4H-SiC (P6<sub>3</sub>mc), substitutional Mg on the Si site, 4H polytype, charge +1, spin 3/2, on the quasi-cubic site of Si, about C3v symmetry, nucleus: C with 4 Si at 1.90 to 1.92 Å, 3.15 Å from the atom with the most spin | HSE06 | principal ¹³C hyperfine coupling constant of smallest magnitude: 0.28 MHz | ¹³C hyperfine principal value A<sub>2</sub> (intermediate in magnitude): 2.98 MHz | largest-magnitude principal value of the ¹³C hyperfine tensor: 2.98 MHz | core spin-polarisation contribution to the ¹³C Fermi contact term: -2.60 MHz
C (Fd-3m), N on C's site next to interstitial H, charge +1, spin 1/2, about C3v symmetry, nucleus: C with 4 C at 1.52 to 1.54 Å, 3.66 Å from the atom with the most spin, mean of 3 alike | HSE06 | principal ¹³C hyperfine coupling constant of smallest magnitude: 7.49 MHz | ¹³C hyperfine principal value A<sub>2</sub> (intermediate in magnitude): 7.66 MHz | largest-magnitude principal value of the ¹³C hyperfine tensor: 12.2 MHz | core spin-polarisation contribution to the ¹³C Fermi contact term: -1.16 MHz
alpha-quartz SiO<sub>2</sub> (P3<sub>2</sub>21), complex of substitutional C on the O site and substitutional Sn on the Si site, charge -1, spin 1/2, about C1 symmetry, nucleus: C with 1 Si at 1.78 Å and 1 Sn at 2.02 Å, part of the defect and with the most spin | HSE06 | principal ¹³C hyperfine coupling constant of smallest magnitude: -11.2 MHz | ¹³C hyperfine principal value A<sub>2</sub> (intermediate in magnitude): -13.1 MHz | largest-magnitude principal value of the ¹³C hyperfine tensor: 187 MHz | core spin-polarisation contribution to the ¹³C Fermi contact term: -76.0 MHz
beta-Si<sub>3</sub>N<sub>4</sub>, complex of substitutional C on the Si site and substitutional C on the Si site, charge +1, spin 1/2, about Cs symmetry, nucleus: C with 4 N at 1.46 to 1.53 Å, part of the defect, 1.46 Å from the atom with the most spin | HSE06 | principal ¹³C hyperfine coupling constant of smallest magnitude: -26.8 MHz | ¹³C hyperfine principal value A<sub>2</sub> (intermediate in magnitude): -32.8 MHz | largest-magnitude principal value of the ¹³C hyperfine tensor: -33.1 MHz | core spin-polarisation contribution to the ¹³C Fermi contact term: 4.03 MHz
diamond cubic Si (Fd-3m), C on Si's site next to Zn on Si's site, charge 0, spin 1, about C3v symmetry, nucleus: C with 3 Si at 1.95 Å and 1 Zn at 2.08 Å, part of the defect, 4.04 Å from the atom with the most spin | HSE06 | principal ¹³C hyperfine coupling constant of smallest magnitude: -3.06 MHz | ¹³C hyperfine principal value A<sub>2</sub> (intermediate in magnitude): -3.06 MHz | largest-magnitude principal value of the ¹³C hyperfine tensor: -5.31 MHz | core spin-polarisation contribution to the ¹³C Fermi contact term: -0.77 MHz
monoclinic HfO<sub>2</sub> (P2<sub>1</sub>/c), substitutional C on the O site, charge +1, spin 1/2, on the O site with 3 Hf at a mean 2.08 Å, about C1 symmetry, nucleus: C with 1 O at 1.46 Å and 2 Hf at 2.14 to 2.20 Å, part of the defect and with the most spin | HSE06 | principal ¹³C hyperfine coupling constant of smallest magnitude: 21.3 MHz | ¹³C hyperfine principal value A<sub>2</sub> (intermediate in magnitude): 27.7 MHz | largest-magnitude principal value of the ¹³C hyperfine tensor: 218 MHz | core spin-polarisation contribution to the ¹³C Fermi contact term: -73.1 MHz
2H-AlN, complex of substitutional C on the N site and H in an interstitial position, charge -1, spin 1/2, about Cs symmetry, nucleus: C with 1 H at 1.76 Å and 4 Al at 1.91 to 1.96 Å, part of the defect, 1.76 Å from the atom with the most spin | HSE06 (remark: this charge is never the stable one) | principal ¹³C hyperfine coupling constant of smallest magnitude: 84.8 MHz | ¹³C hyperfine principal value A<sub>2</sub> (intermediate in magnitude): 85.4 MHz | largest-magnitude principal value of the ¹³C hyperfine tensor: 154 MHz | core spin-polarisation contribution to the ¹³C Fermi contact term: -24.4 MHz
sinoite (Si<sub>2</sub>N<sub>2</sub>O), complex of substitutional C on the N site and substitutional C on the N site, charge +1, spin 1/2, about C1 symmetry, nucleus: C with 3 Si at 1.84 to 1.86 Å, part of the defect, 2.68 Å from the atom with the most spin | HSE06 (remark: this charge is never the stable one) | principal ¹³C hyperfine coupling constant of smallest magnitude: -3.18 MHz | ¹³C hyperfine principal value A<sub>2</sub> (intermediate in magnitude): -5.74 MHz | largest-magnitude principal value of the ¹³C hyperfine tensor: 39.6 MHz | core spin-polarisation contribution to the ¹³C Fermi contact term: -14.2 MHz